{"formula": "AgNCO", "sg": "R3m, No. 160", "case": "neutral hydrogen interstitial (Hᵢ), 32-site supercell, all Δμ = 0 relative to the elemental phases", "xc": "r2SCAN", "remark": "doubtful: the cell's symmetry or starting geometry may have kept it from a lower structure", "defect formation energy [eV]": 1.89}
{"formula": "AlGaMgSe₂Te₂", "sg": "P1, No. 1", "case": "bismuth-on-selenium substitution (Bi_Se) (site 1 of 2), 1/10 substitution", "xc": "r2SCAN", "net spin moment of the cell [μB]": 1, "largest spin moment on one atom [μB]": 0.308}
{"formula": "AlAgZr(11-20) surface", "sg": "P6₃/mmc, No. 194", "case": "t_film = 9.1 Å", "xc": "rev-vdW-DF2", "density of states within about 0.2 eV of the Fermi level [states/eV per atom]": 1.038}
{"formula": "K3H2F", "sg": "Immm", "xc": "HSE06", "theoretical smallest direct gap [eV]": 5.168, "hole mass (harmonic mean over directions) [m_e]": 1.784}
{"formula": "Au₂PtLa₈", "sg": "C2/m, No. 12", "xc": "PET-MAD-S 1.6 (machine-learned potential)", "bulk modulus [GPa]": 34}
{"formula": "Ti₂La₃N₆", "case": "film with its surfaces parallel to the (101) planes, approximately 8 Å thick, indexed in the ordered unit cell, with Zr on the outermost Ti sites", "xc": "HSE06", "theoretical band gap [eV]": 0.00}
{"formula": "ordered Cu₂Te₀.₅Se₂.₅", "sg": "Pmmn, No. 59", "case": "neutral missing selenium atom (v_Se) (next to 4 Cu), 40-site supercell, all Δμ = 0 relative to the elemental phases", "xc": "LDA", "remark": "doubtful: it includes the strain energy of another functional's geometry", "defect formation energy [eV]": 1.13}
{"formula": "Co₂MgLi₉O₃", "sg": "P-3m1, No. 164", "xc": "PBEsol", "remark": "doubtful: the run may have ended in a false, metastable or unconverged electronic or spin state", "density of states within about 0.4 eV of the Fermi level [states/eV per atom]": 0.618, "spin polarisation near the Fermi level [%]": -90.20, "energy of mixing from Li3MgO and Li3CoO in the Pm-3m structure [meV/atom]": -21.53}